First-principles data

Within r2SCAN+rVV10, the band of the Hf-O stretch of O bonded to Hf and La (mixed with the motion of the slab's own bonds; one mode per cell) at the reacting site after the step La-O-H* + Hf(NMe2)4 → La-O-Hf(NMe2)3* + HNMe2 (earlier: LaCp3 binds at O-H and loses Cp as CpH, then H2O replaces the grafted group's Cp with OH, releasing CpH (twice)) on (101)-oriented alpha-cristobalite SiO2 with 4.9 Q3 Si-OH surface sites per nm² (1.6 nm² supercell) (remark: other bonds also changed, which the equation doesn't show; the product may have lower forms; less sure, as it couples to atoms that were held) is found to have a band composition (share of the assigned motion) of 47 %.

A surface Zn atom (bonded to 4 O, and to O of the adsorbate; 1.4 Å below the adsorbate-free surface's top heavy atom) beside reacted HCOOH (split into CHO2 (on Zn) and H (on O)) on hydroxylated wurtzite ZnO(10-10) with 3.0 terminal OH, 3.0 bridging OH and 3.0 H2O per nm² (at a coverage of 0.75/nm²) was studied in HSE06 ΔSCF on r2SCAN+rVV10 geometries (remark: other products may be lower), where its zinc 2p3/2 core-electron binding energy shift (ΔCEBE) from the same level in the substrate equals 0.49 eV.

The C_i defect in ordered AlSb0.125As0.875 (F-43m) (ordered alloy) was studied in r2SCAN with HSE06 band edges (remark: a lower state may be missing; a charge may not be stable), where its (-1/0) thermodynamic transition level above the valence band edge equals 1.48 eV and its (-1/0) thermodynamic transition level below the conduction band edge equals 0.18 eV.

Within HISS, the Vac_In-Si_Ga associate in InGaZnO4 (indium gallium zinc oxide) (P2/m) (ordered cation arrangement, at the In site with 6 O nearest neighbours, mean distance 2.19 Å, net magnetization 1 μB in charge state -1 and 0 μB in charge state -2) (remark: from an extrapolated curve; such barriers missed their lab check, and real ones can be far lower) is found to have a classical activation energy for hole capture at charge -2, from the CC diagram of 0.06 eV.

Within HSE06 ΔSCF on r2SCAN+rVV10 geometries, a C atom (bonded to H and 2 C, and to Si of the surface; one of 2 alike) of intact adsorbed aniline on bare 4H-SiC(11-20) (at a coverage of 0.93/nm²) (remark: not checked against measurements) is found to have a core-electron binding-energy shift of C 1s relative to C bonded to H and 2 C in aniline vapour, averaged over 2 such atoms of -0.36 eV.

Within HSE06 ΔSCF on r2SCAN geometries, the Mo_In-C_O associate in cubic indium sesquioxide (charge +3, on the In site with 6 O at 2.18 Å, atom: O with 1 C at 1.34 Å and 2 In at 2.19 to 2.45 Å, 1.3 Å from the defect) (remark: such values missed their lab check; less sure, as charge may have moved towards the hole) is found to have a ΔEB(O 1s) relative to the perfect crystal of 3.48 eV.

Within ωB97M-V//ωB97X-D3(BJ), gaseous Re(N(CH3)2)Cl4 (remark: the singlet is spin-contaminated, so the true gap may be twice this; strong spin-orbit coupling is left out) is found to have an ES − ET of 33.9 kJ mol⁻¹.

Within DFT-r2SCAN, a free-standing 0.62 nm thick (110) film of CoSi (cobalt monosilicide) (P213) (Si-terminated 12-layer film, both faces cut 0.58 Å above the next Co/Si layer, one-sided ordered Cl adsorption of 3.7 atoms/nm² on the top) (remark: magnetic here, unlike the bulk, perhaps spuriously; functionals differ widely on its moments) is found to have a N(EF) per atom of the conductor of 0.182 states/(eV atom).

N2H4 adsorbed on Rh(111) precovered with 1.9 (EtCp) per nm² (1.57 nm² cell) was studied in optB88-vdW//rev-vdW-DF2 (remark: the same calculation in rev-vdW-DF2 missed its lab check on clean surfaces), where its Ead (negative = bound) equals -1.15 eV.

An O atom (bonded to 3 Ga at 1.81 to 1.99 Å) in amorphous In-Ga-O with In:Ga = 1:5 (quenched structure 4, no defects) was studied in DFT-r2SCAN (remark: such values missed their lab check; a learned potential made the glass; the sign means little, as η is near 1), where its ¹⁷O quadrupole coupling C_Q (eQV_zz/h) equals 5.49 MHz and its quadrupolar asymmetry parameter ηQ equals 0.91.

An ordered monolayer of the carboxylic acid C9H18O2 (R-COOH → RCOO* + H*, R = octyl, H* on a surface anion) on bare hexagonal La2O3(0001) (3.74 molecules per nm², 2 per cell) was studied in rev-vdW-DF2 (remark: includes a rearrangement of the surface), where its total number of gauche linkages in the tails equals 0 per cell, its average number of bonds to the surface equals 3.5 per molecule and its average O(molecule)–La(surface) bond distance equals 2.78 Å.

Within ωB97X-D3(BJ), the gas-phase protolysis Ir(MeCp)(cod) + N2H4 → Ir(NH2NH)(cod) + MeCpH (MeCpH: 1-methylcyclopentadiene, cod: 1,5-cyclooctadiene) is found to have a S(products) − S(reactants) at 298 K and 1 bar of 23.7 J/(mol K) and a ZPE correction to ΔH_rxn of -4.2 kJ mol⁻¹.

Within DFT-r2SCAN, Te on Si's site in diamond cubic Si (Fd-3m) (neutral) (remark: rough, as its electronic state depends on the k-points; sensitive to a small gap between the defect's levels) is found to have an on-site force constant of Te along the softest direction of 7.8 eV/Å², a Te self-force constant in the principal direction of intermediate stiffness of 7.8 eV/Å² and an on-site force constant of Te along the stiffest direction of 8.9 eV/Å².

the gas-phase dissociative electron attachment e⁻ + YEt2(OH) → YEt(OH) + C2H5⁻ was studied in ωB97M-V//ωB97X-D3(BJ) (remark: not checked against measurements), where its thermodynamic threshold (T = 0 K) equals 3.01 eV.

the reaction AlH(N(CH3)2)2* → AlH(N(CH3)2)* + N(CH3)2* on Al-terminated Ni2Al3(10-11) was studied in RPBE//rev-vdW-DF2 (remark: this method puts whole depositions too far uphill), where its energy of reaction with all species adsorbed separately equals -0.04 eV.

Within binary-encounter-Bethe (BEB) theory on G0W0 levels//ωB97X-D3(BJ), gaseous Ni(C2H4)(CO)3 (name: tricarbonyl(ethylene)nickel) (remark: not checked against measurements) is found to have a peak value of the total electron ionisation cross-section Q_ion of 18.5 Å² and an electron ionization (EI) cross-section peak energy of 96 eV.

Within r2SCAN ΔSCF on r2SCAN+rVV10 geometries, a surface O atom (bonded to H and Hf, and to Hf of the adsorbate; donating an H bond to O; 0.3 Å below the adsorbate-free surface's top heavy atom; one of 2 alike) beside reacted Hf(NEtMe)4 (turned into C12H33HfN4 (with H from the slab, on Hf and O)) on (-111)-oriented monoclinic HfO2 with a hydroxylated surface holding 2.3 terminal OH, 2.3 bridged OH and 2.3 H2O per square nanometre (at a coverage of 0.76/nm²) (remark: its lab check passed, but had no case like this; other products may be lower) is found to have a binding energy Eb of the oxygen 1s level with respect to the vacuum level of the surface without adsorbates (calibrated to one measured line) of 535.73 eV, an oxygen 1s core-electron binding energy shift (ΔCEBE) from the same level in the substrate of 0.99 eV, an initial-state O 1s chemical shift referenced to the substrate signal of 0.27 eV and a relaxation contribution to the O 1s chemical shift with respect to the substrate peak of 0.72 eV.

pyridine adsorbed on GaAs(110), with one OH on each top Ga and one H on each top As (coverage 0.74 per nm², intact) was studied in rev-vdW-DF2//r2SCAN+rVV10 (remark: not checked against measurements; the surface is metastable, as it has a lower form), where its energy of adsorption, negative when adsorption is favorable equals -0.66 eV.

the reaction Ir(C2H4)2(Cp)* → Ir(C2H4)(Cp)* + C2H4* on Ir(111) precovered with 5.0 O per nm² (1.61 nm² surface supercell) was studied in harmonic transition-state theory on RPBE//rev-vdW-DF2 (remark: may be too fast, as any rise to the separated fragments isn't counted; the reactant is unbound in this method, so this means little), where its lg(k_fwd/s⁻¹) at 200 °C equals -1.3, its lg(k_fwd/s⁻¹) at 300 °C equals 1.6 and its lg(k_fwd/s⁻¹) at 400 °C equals 3.5.

Within G0W0@ωB97X-D3(BJ)//ωB97X-D3(BJ), gaseous SnMe(NMe2) (name: (dimethylamido)(methyl)tin) (remark: not checked against measurements) is found to have an EB of occupied level 2 (numbered from the HOMO, degenerate levels grouped) of 8.4 eV, an EB of occupied level 3 (numbered from the HOMO, degenerate levels grouped) of 10.7 eV, an EB of occupied level 4 (numbered from the HOMO, degenerate levels grouped) of 12.9 eV, an EB of occupied level 5 (numbered from the HOMO, degenerate levels grouped) of 13.6 eV, an EB of occupied level 6 (numbered from the HOMO, degenerate levels grouped) of 13.9 eV and an EB of occupied level 7 (numbered from the HOMO, degenerate levels grouped) of 15.0 eV.

a wurtzite-phase Ga0.67Sc0.33N (0001) layer between two grounded Ti-terminated TiB2 (0001) contacts (film 8 cation planes thick, ordered alloy with zigzag chains of the rarer cation, AlB2-type TiB2 electrodes strained to fit it, single polarization domain) was studied in r2SCAN+rVV10 (remark: not checked against measurements; the electrode is strained by up to 5.3%; an interface reacted; rough, as the potential in the film isn't linear), where its electric displacement field (D) at the film midplane equals 119.2 μC/cm².

Within TASK on r2SCAN+rVV10 geometries, a ferroelectric Pca2_1 ZrO2(001) film sandwiched between W(110) electrodes under short-circuit conditions (8 cation planes thick, bcc W strained to fit the film, abrupt single-domain model, polarization counted from cubic fluorite, with 1/2 O removed for each outermost cation at its top interface, polarized toward the top interface) (remark: not checked against measurements) is found to have an internal electric field along the film normal (positive along the polarization) of -1.2 MV/cm.

P on Si's site with added H near the interface of Si4O5N2 on Si(001) (3.5 Å into the Si from interface 1) was studied in HISS (remark: one site in one model; shallow levels aren't counted; its depth differs with its charge), where its thermodynamically stable charge state with the Fermi level at the Si valence band maximum equals 2 e and its equilibrium defect charge for the Fermi level at EC of Si equals 0.00 e.

Within rev-vdW-DF2, the reaction Al(CH3CH(CH2)CH3)3* → Al(CH3CH(CH2)CH3)2* + CH3CH(CH2)CH3* on Al-terminated RuAl(100) precovered with 1.9 CH3CH(CH2)CH3 per nm² (1.61 nm² surface supercell) (remark: this method missed its lab check on clean surfaces' barriers) is found to have an activation barrier relative to the adsorbed reactant of 0.80 eV.

Within DFT-r2SCAN, B diffusion along the coincidence interface of Rh(111) with N-terminated TiN(111) (matched at 16:13 surface cells, rotated by 13.9°, TiN strained by -0.4% and -0.4%) (remark: this method missed its lab check; an idealized interface) is found to have a sum of migration energy along [-101] and any defect formation energy of 1.24 eV, a sum of migration energy along [1-21] and any defect formation energy of 1.24 eV, a change in diffusion activation energy from bulk to boundary (direction of lowest activation energy) of -0.92 eV and a ΔQ + E_seg for the direction of lowest activation energy, with ΔQ = Qgb − Q_bulk of -1.08 eV.

An O atom (bonded to 2 Hf at 1.91 to 1.95 Å with an angle of 141°; 5.1 Å from the defect's centre; 1.0 Å into the monoclinic HfO2 from the interface) at interstitial H (charge -1; 4.2 Å into the monoclinic HfO2 from the interface) in a stack of monoclinic HfO2(001) slab supported on non-crystalline SiO2 was studied in HSE06 ΔSCF (remark: atoms' shifts narrowly missed their lab check; one small model of the interface), where its shift in the oxygen 1s binding energy from its average in the interior of the monoclinic HfO2 in the structure without the defect equals -0.76 eV.

the gas-phase reaction Ta(N(CH3)2)5 + N2H4 → Ta(N(CH3)2)4(NH2NH) + HN(CH3)2 was studied in transition-state theory with Eckart tunneling on r2SCAN-D4//ωB97X-D3(BJ) (remark: the same calculation in ωB97M-V missed its lab check on rates), where its log10 k_HPL at 100 °C (k in cm³/molecule/s) equals -17.5, its log10 k_HPL at 200 °C (k in cm³/molecule/s) equals -17.1, its log10 k_HPL at 300 °C (k in cm³/molecule/s) equals -16.8 and its log10 k_HPL at 400 °C (k in cm³/molecule/s) equals -16.5.

An O atom (bonded to 1 In and 2 Ga; 2.76 Å from the defect) at an O vacancy holding two H (charge +2; as one H on metal and a hydroxyl; the missing O was bonded to 2 Ga and 1 Zn; nearest metals Ga at 1.8 Å, Zn at 1.9 Å, Ga at 2.8 Å, Ga at 3.2 Å and In at 3.5 Å) in amorphous In-Ga-Zn-O (In:Ga:Zn = 10:1:1) was studied in LAK on r2SCAN geometries (remark: such values missed their lab check; a learned potential made the glass), where its ¹⁷O quadrupole coupling C_Q (eQV_zz/h) equals 6.03 MHz.

Within binary-encounter-Bethe (BEB) theory on Hartree-Fock orbitals with an ωB97M-V threshold, gaseous SiMeI3 (name: triiodo(methyl)silane) (remark: this method missed its lab check) is found to have a peak value of the total electron ionisation cross-section Q_ion of 20.8 Å².

Within RPBE, C diffusion along the Σ17 (530)[001] symmetric tilt grain boundary in bcc Mo (remark: the same calculation in r2SCAN missed its lab check) is found to have a sum of migration energy along [001] and any defect formation energy of 1.72 eV, a sum of migration energy along [3-50] and any defect formation energy of 1.72 eV, a change in diffusion activation energy from bulk to boundary (direction of lowest activation energy) of 0.48 eV and a ΔQ + E_seg for the direction of lowest activation energy, with ΔQ = Qgb − Q_bulk of -1.54 eV.

An H atom (of a hydroxyl; nearest O at 0.972 and 1.93 Å; its O has Zn at 2.09 Å (which has 5 O), In at 2.21 Å (6 O), In at 2.39 Å (6 O)) at interstitial H (charge -1; as a hydroxyl; nearest metals In at 2.5 Å, In at 2.6 Å, Zn at 2.6 Å, Zn at 2.7 Å and Zn at 2.7 Å) in amorphous In-Ga-Zn-O (In:Ga:Zn = 3:1:2) was studied in LAK on r2SCAN geometries (remark: such values missed their lab check, which had only other elements; a learned potential made the glass; metals trap two of the electrons, and in HSE06 such forms are almost never as stable as charge +1; includes a lasting rearrangement of the glass), where its quadrupolar coupling C_Q(²H) equals 0.274 MHz and its quadrupolar asymmetry parameter ηQ equals 0.06.

Within RPBE-D3//r2SCAN+rVV10, AlMe2(OiPr) adsorbed on bare GaN(10-10) (molecularly adsorbed at 1.01 per nm²) (remark: not checked against measurements; counts from the monomer, though the vapour can be largely dimers; at best metastable, as a reacted form is lower in r2SCAN+rVV10) is found to have an energy of adsorption, negative when adsorption is favorable of -3.04 eV.